Calculated properties

zinc silicon nitride (R3m, no. 160), (11-20) face, 7.6-Å-thick slab; PBEsol+D3(BJ); ionization potential 5.60 eV